Crystal, Symmetry, Case, Functional, Remark, Result
tetragonal BaVN2, P4/nmm, -, SevenNet-0 (machine-learned potential), without LO-TO splitting, ω_max(Γ) 700 cm^-1
Sn6CSi3, R3m, -, HSE, -, ΔH_f 0.42 eV/atom
monoclinic PdCu2, C2/m, at 8 gigapascals, r²SCAN, -, largest Pd–ligand distance in the first coordination shell 2.723 Å; relative volume variation -4.139 %
ottemannite (Sn2S3), Pnma, "+1.5% uniaxial strain along [010], other dimensions held", r2SCAN+rVV10, -, calculated min. direct gap 1.182 eV
monoclinic Zn5NiO6, C2/m, -, HSE, -, m_h* (harmonic average over directions) 0.933 m0; highest spin moment of any atom 1.733 μ_B
tetragonal LaRu2SiAs, I4mm, at 4 gigapascals, r²SCAN, -, mean atomic volume 17.7 A^3/atom
rhombohedral ordered Mg0.5Hg0.5S, R3m, -, GGA-PBEsol, -, effective mass of electrons 0.10 m0
hexagonal ZrAuIn, P-6m2, -, rev-vdW-DF2, -, calculated electronic band gap 0.00 eV
orthorhombic Sr2Bi2O7, Imma, -, SevenNet-0 (machine-learned potential), -, ΔH_f -1.75 eV/atom
tetragonal MnZn6CoN2, I4/mmm, -, PET-OMat-S (machine-learned potential), doubtful: the cell and its end members may not have kept one structure, "energy of mixing ΔE_mix (reference states: Zn3CoN and MnZn3N, both in space group P4/mmm) 4.035 meV atom⁻¹"
trigonal Mg2HgZn3Te6, P3m1, -, MACE-MPA-0 (machine-learned potential), -, lowest zone-centre optic mode frequency (negative when imaginary) 20.31 cm^-1
tetragonal Ni2C, I4/mcm, at 8 gigapascals, GGA-PBEsol, -, mean atomic volume 8.2 A^3/atom
hexagonal Ti4ZnInN2, P-6m2, -, PET-MAD-S 1.6 (machine-learned potential), -, lowest zone-centre optic mode frequency (negative when imaginary) 78.30 cm^-1
rhombohedral SnGeSSe, R3m, at 1 gigapascals, r²SCAN, -, mean atomic volume 23.8 A^3/atom
triclinic CdPb3Ga4O10, P1, -, GGA-PBEsol, -, compression modulus 39 GPa
Ti3VC2N2, R-3m, -, GGA-PBEsol, -, ΔH_f -1.25 eV/atom